Calculated properties

Within PBEsol, Ir2PtNiSi4 (Amm2) is found to have a longest distance from Ir to its first shell of neighbours of 2.540 Å.